First-principles data

| Compound | Symmetry | System | Functional | Remark | Result |
|---|---|---|---|---|---|
| CoFe$_3$Ta$_2$ | P6$_3$/mmc | - | EAM (force field) | - | incompressibility 213 GPa |
| Rb2CdF4 | I4/mmm | - | PBEsol | - | directionally averaged hole effective mass (harmonic mean) 0.989 mₑ; polycrystalline shear modulus in the Voigt-Reuss-Hill approximation 16.56 GPa; isotropic Young's modulus in the Voigt–Reuss–Hill (VRH) scheme 43.79 GPa; C11 78.31 GPa; C12 17.66 GPa |
| Al$_4$Ni$_3$Co | C2/m | gallium substituting for cobalt, 1 in 4 | PBEsol+DMFT | - | largest long-lived d-shell local moment in the paramagnetic state 0.258 μ_B; largest unscreened (instantaneous) d-shell local moment 1.339 μ_B |
| Ga$_3$Zn$_8$Sr$_3$ | P$\bar{1}$ | neutral strontium vacancy (next to 4 Ga and 12 Zn), 28-atom cell, from the pure elements | optB88-vdW | doubtful: it includes the strain energy of another functional's geometry | formation energy E$_f$ 2.09 eV |
| Ti2Ge | I4/mmm | (001) surface, 21.4 Å film | r2SCAN | - | surface energy σ 1.63 J m-2 |
| ordered NaBr$_{0.2}$I$_{0.8}$ | I4/mmm | sulfur substituting for iodine (site 2 of 2), 1 in 12 | PBEsol | - | net μ$_{spin}$ per cell 1 μ_B; highest spin magnetic moment among all atomic sites 0.642 μ_B |
| Y2Pt3AlGe4 | P-4m2 | Pb substituting for Ge (site 3 of 3), 1 in 16 | HSE06 | - | substitution energy 1.52 eV |
| Cu$_5$Au$_2$Pd$_4$ | C2/m | (100) slab, 19.2 Å film | PBEsol | - | calculated energy band gap 0.00 eV |
| Cu$_3$Sr | R$\bar{3}$m | - | PET-MAD-S 1.6 (machine-learned potential) | - | incompressibility 57 GPa |
| Ti5TaN6 | C2/m | - | r2SCAN | - | lattice parameter along the a axis 5.221 angstrom; b-axis lattice constant 9.050 angstrom; c 5.222 angstrom |
| Fr4HfTe4 | I-42m | (110) surface, 5.5 Å film | MS0 | - | calculated energy band gap 2.10 eV |
| Mo$_3$Nb$_2$Ti | Cmm2 | (100) slab, 9.5 Å film | PBEsol | - | surface energy σ 3.02 J m-2 |